Calculated properties

With r2SCAN molecular dynamics, we obtain for the recoil ejection of HfF from the surface of non-crystalline HfO$_{2}$ bearing 6.7 OH nm⁻², then with F in place of OH at 5.0 nm⁻² (single trajectory, E$_{recoil}$ = 26.71 eV, HfF with its bridging ligands kicked collectively along the outward normal, 5 Hf–O + 1 F–Hf bonds to the surface, Hf depth 4.36 Å below the top atom, cell area 1.19 nm², 0 K, leaving fragment = kicked atoms + ligands still attached − any lost) (remark: may be off, as the trajectory didn't conserve energy well; a learned potential made the glass) a magnetization inside the outgoing fragment's atomic spheres at 94.3 fs of 0.00 Bohr magnetons, a magnetization inside the outgoing fragment's atomic spheres at 112.3 fs of 0.00 Bohr magnetons, a magnetization inside the outgoing fragment's atomic spheres at 136.3 fs of 0.00 Bohr magnetons, a magnetization inside the outgoing fragment's atomic spheres at 157.3 fs of 0.00 Bohr magnetons, a magnetization inside the outgoing fragment's atomic spheres at 181.3 fs of 0.00 Bohr magnetons and a magnetization inside the outgoing fragment's atomic spheres at 211.3 fs of 0.00 Bohr magnetons.